| Compound | Space group | System | Theory | Remark | Substitutional energy [eV] |
|---|---|---|---|---|---|
| Ba2Nb5O9 | P4/mmm, no. 123 | Na substitutional on Ba (Na_Ba), 1 of 4 replaced | r²SCAN | - | 2.22 |
| MgTi2C | R-3m, no. 166 | N substitutional on C (N_C), 1 of 7 replaced | optB88-vdW | doubtful: it includes the strain energy of another functional's geometry | -2.10 |
| YZnSn | P63/mmc, no. 194 | Bi substitutional on Sn (Bi_Sn), 1 of 12 replaced | r²SCAN | - | 0.46 |
| Ag4HgGe2S7 | Cc | Ca substituting for Ag (site 4 of 4), 1 in 8 | r²SCAN | - | -2.84 |
| enargite-type Cu3SbS4 | - | Ga substitutional on Cu (Ga_Cu) (site 2 of 2), 1 of 12 replaced | HSE06 | - | -0.28 |
| Nb2W2S5Se3 | P1, no. 1 | P substitutional on Se (P_Se) (site 1 of 3), 1 of 6 replaced | r2SCAN+rVV10 | - | 1.42 |
| Pb2Ti3O8 | P-1, no. 2 | Ga substitutional on Pb (Ga_Pb), 1 of 4 replaced | vdW-DF-cx | doubtful: it includes the strain energy of another functional's geometry | 0.45 |
| YbRh2Si2 | I4/mmm, no. 139 | Fe substitutional on Rh (Fe_Rh), 1 of 10 replaced | PBEsol | - | 1.07 |
| Ga2AlAs3 | R3, no. 146 | Si substitutional on Al (Si_Al) (site 1 of 2), 1 of 8 replaced | MACE-MPA-0 (machine-learned potential) | - | 0.94 |
| Bi2Fe4O9 | Pbam | Mg substituting for Bi, 1 in 4 | PBEsol | not the ground state; doubtful | -2.18 |
| Sc5GeS5 | C2/m, no. 12 | Cl substitutional on S (Cl_S) (site 2 of 3), 1 of 20 replaced | r2SCAN+SOC | doubtful: it includes the strain energy of another functional's geometry | 0.64 |
| ScZr2PdCu2Al3 | Amm2, no. 38 | Cd substitutional on Pd (Cd_Pd), 1 of 4 replaced | r²SCAN | - | 2.33 |
| orthorhombic ZnSiN2 | - | Sb substitutional on Zn (Sb_Zn), 1 of 8 replaced | GAM | doubtful: it includes the strain energy of another functional's geometry | 4.88 |
| lithium niobate-type MgTiO3 | - | Fe substitutional on Mg (Fe_Mg), 1 of 8 replaced | HSE06 | doubtful: it includes the strain energy of another functional's geometry | 2.70 |
| Sn3Si5 | I-42m, no. 121 | Sb substitutional on Sn (Sb_Sn) (site 2 of 2), 1 of 15 replaced | HSE06 | doubtful: it includes the strain energy of another functional's geometry | 1.02 |
| Cr3Si | Pm-3n, no. 223 | In substitutional on Cr (In_Cr), 1 of 24 replaced | MACE-MPA-0 (machine-learned potential) | - | 3.30 |
| Cs2RbTiF6 | I4/m | O substituting for F (6-fold site), 1 in 18 | r²SCAN | doubtful: the run may have ended in a false, metastable or unconverged electronic or spin state | 0.26 |
| PNO | I212121 | Sb substituting for P, 1 in 12 | r²SCAN | doubtful: the cell isn't fully relaxed | 4.00 |
| Nb2GaC MAX phase | P63/mmc, no. 194 | Pt substitutional on Ga (Pt_Ga), 1 of 8 replaced | r2SCAN+SOC | doubtful | 0.09 |
| AgInSe2 | R-3m, no. 166 | Cu substitutional on Ag (Cu_Ag), 1 of 7 replaced | HSE06 | doubtful: it includes the strain energy of another functional's geometry | 0.42 |
| TaSn4S6Se4 | P3m1, no. 156 | As substitutional on S (As_S) (site 6 of 6), 1 of 18 replaced | LDA | doubtful: it includes the strain energy of another functional's geometry | 1.89 |
| MnTe2 | P-3m1, no. 164 | Ga substitutional on Mn (Ga_Mn), 1 of 9 replaced | LDA | doubtful: it includes the strain energy of another functional's geometry | -0.24 |
| La3HfBi5 | P63/mcm, no. 193 | Sr substitutional on La (Sr_La), 1 of 12 replaced | HSE06 | - | 0.73 |
| Cd2Sn2P3Sb | C2 | Se substituting for P (site 2 of 2), 1 in 12 | r2SCAN+D3(BJ)+SOC | doubtful: it includes the strain energy of another functional's geometry | -0.04 |